{"compound": "reaction N2H4* + O* → NH2NH* + OH* on the Ru(0001) surface", "method": "harmonic transition-state theory on RPBE//rev-vdW-DF2", "log10 of the forward rate constant in s⁻¹ at 200 °C, per site at unit coverages": 8.1, "log10 of the forward rate constant in s⁻¹ at 300 °C, per site at unit coverages": 8.9, "log10 of the forward rate constant in s⁻¹ at 400 °C, per site at unit coverages": 9.4, "log10 of the reverse reaction rate per site in s⁻¹ at unit coverages and 300 °C": 9.1}
{"compound": "the reaction CHC(C)O* → CC(C)O* + H* on Mo(321)", "method": "harmonic transition-state theory on RPBE//rev-vdW-DF2", "log10(kf/s⁻¹) at 200 °C": 3.8, "log10(kf/s⁻¹) at 300 °C": 5.5, "log10(kf/s⁻¹) at 400 °C": 6.7, "log10 of the reverse reaction rate per site in s⁻¹ at unit coverages and 300 °C": 4.2}
{"compound": "reaction Rh(CH2CHCHCH2)* + O* → Rh(CH2CHCCH2)* + OH* on the Rh(111) surface", "method": "harmonic transition-state theory on rev-vdW-DF2", "remark": "this method missed its lab check on barriers", "log10 of the forward rate constant in s⁻¹ at 200 °C, per site at unit coverages": 0.5, "log10 of the forward rate constant in s⁻¹ at 300 °C, per site at unit coverages": 2.7, "log10 of the forward rate constant in s⁻¹ at 400 °C, per site at unit coverages": 4.2, "log10 of the reverse reaction rate per site in s⁻¹ at unit coverages and 300 °C": 3.5}
{"compound": "the reaction Ir(CH2CHCH2)2* → Ir(CH2CHCH2)(CH2CHCH)* + H* on Ir(111)", "method": "harmonic transition-state theory on r2SCAN+rVV10//rev-vdW-DF2", "remark": "the same calculation in rev-vdW-DF2 missed its lab check on barriers; the barrier may be far too high, as the path may not begin at the reactant's lowest pose", "log10(kf/s⁻¹) at 200 °C": 7.2, "log10(kf/s⁻¹) at 300 °C": 8.2, "log10(kf/s⁻¹) at 400 °C": 9.0, "log10 of the reverse reaction rate per site in s⁻¹ at unit coverages and 300 °C": 3.2}